Within PBEsol, a neutral cobalt monovacancy (V(Co)) in CoF6Ir [R-3] (32-atom cell) is found to have a DOS within ~0.4 eV of E_F of 0.657 states/eV per atom, a near-E_F spin polarization of -75.31 %, a net spin magnetic moment per cell of 15 μ_B and a largest local spin magnetic moment μ_spin of 2.709 μ_B. Within SevenNet-0+D3(BJ) (machine-learned potential), Al3InN8Si2Zn2 [C2] is found to have a cell volume per atom of 11.0 Å³ per atom. IrRh6Co7 [P3m1] was studied in optB86b-vdW, where its DOS within ~0.4 eV of E_F equals 1.312 states/eV per atom, its near-E_F spin polarization equals -7.06 % and its largest local spin magnetic moment μ_spin equals 1.767 μ_B. The (010) surface of Ru3Pt2Ni [Cm] (4.1 Å film) was studied in PBEsol, where its surface energy γ equals 2.95 J/m². Rb2SnTe4Zn2 [C2/m] was studied in HSE06, where its minimum nearest-neighbour distance equals 2.599 angstrom. Within PBEsol, a neutral cesium monovacancy (V(Cs)) in CsGaSe2 [C2/c] (32-atom cell, from the pure elements) is found to have a ΔE_f of 3.57 eV. Within SOGGA11, Ge2HfSi6Ti3 [C2] is found to have a DOS within ~0.4 eV of E_F of 0.359 states/eV per atom. Within r²SCAN, a (11-20) slab of La2PdPt [R-3m] (4.2 Å film) is found to have an electron work function of 3.20 eV. A (11-20) slab of In2O5Zn2 [R3m] (5.2 Å film) was studied in r²SCAN, where its surface energy γ equals 1.10 J/m². Within r²SCAN, FeCoNi3 [R3m] is found to have a cell volume per atom of 10.8 Å³ per atom. Within PBEsol, a neutral calcium monovacancy (V(Ca)) (14-fold site) in Au4Ca3Sn [R-3m] (32-atom cell, from the pure elements) is found to have a ΔE_f of 2.14 eV. The (11-20) surface of K2CuIrH6 [P-3m1] (11.3 Å film) was studied in r²SCAN, where its VBM depth below vacuum equals 3.36 eV. Within TPSS, Br6Li3Lu [C2] is found to have a computed widest band gap in the vicinity of the Fermi level of 4.697 eV and a computed energy of the lowest unoccupied state relative to the highest occupied state of 4.697 eV. A zinc-for-tungsten substitution (Zn(W)) in D019 Co3W (16.7% Zn) was studied in PBEsol, where its DOS within ~0.4 eV of E_F equals 1.085 states/eV per atom, its net spin magnetic moment per cell equals 0.000 μ_B and its largest local spin magnetic moment μ_spin equals 0.000 μ_B. A cobalt-for-niobium substitution (Co(Nb)) (12-fold site) in Nb5Se4 [I4/m] (1 in 15) was studied in PBEsol, where its DOS within ~0.4 eV of E_F equals 0.593 states/eV per atom, its near-E_F spin polarization equals -5.87 %, its net spin magnetic moment per cell equals 0.421 μ_B and its largest local spin magnetic moment μ_spin equals 0.494 μ_B. Within r²SCAN, BaLa2Co [R3m] is found to have a lattice constant a of 4.151 angstrom and a unit cell dimension c of 29.97 angstrom.